DFT results

* SnY<sub>3</sub>Sb<sub>4</sub> (Pm-3m): vdW-DF2 density of states within about 0.4 eV of the Fermi level 0.369 states/eV per atom, highest zone-centre vibration of the computed cell 140.7 cm⁻¹
* NiCo<sub>2</sub>Au<sub>3</sub>O<sub>6</sub> (C2/m): DFT-r2SCAN (remark: not the ground state) density of states within about 0.4 eV of the Fermi level 0.356 states/eV per atom, spin polarisation near the Fermi level 34.23 %, highest zone-centre vibration of the computed cell 650.1 cm⁻¹, largest spin moment on one atom 1.425 μB
* Ti2Pb (Cmcm): DFT-PBEsol density of states within about 0.4 eV of the Fermi level 1.034 states/eV per atom
* Ti<sub>2</sub>ZrW<sub>3</sub>N<sub>6</sub> (P4/mmm): DFT-r2SCAN density of states within about 0.4 eV of the Fermi level 0.522 states/eV per atom
* MgRuIrSn (Imm2): HISS density of states within about 0.4 eV of the Fermi level 0.224 states/eV per atom
* TiSe (P4/mmm): v2-sregTM density of states within about 0.4 eV of the Fermi level 0.604 states/eV per atom
* In<sub>2</sub>B<sub>6</sub>N<sub>5</sub>P<sub>3</sub> (P3m1): GFN1-xTB (tight binding) density of states within about 0.4 eV of the Fermi level 0.163 states/eV per atom
* W<sub>2</sub>N (Pmmn): MS-B86bl density of states within about 0.4 eV of the Fermi level 0.353 states/eV per atom
* Zn<sub>4</sub>Ca<sub>3</sub>BaGe<sub>4</sub> (C2/m): vdW-DF2 density of states within about 0.4 eV of the Fermi level 0.242 states/eV per atom
* Fe4Zn3GaAl4 (Imm2): DFT (LDA) density of states within about 0.4 eV of the Fermi level 0.793 states/eV per atom
* AgCuLu<sub>4</sub>La<sub>2</sub> (I4mm): AM05 density of states within about 0.4 eV of the Fermi level 1.327 states/eV per atom
* In<sub>2</sub>CaSi<sub>2</sub> (C2/m): rev-vdW-DF2 density of states within about 0.4 eV of the Fermi level 0.176 states/eV per atom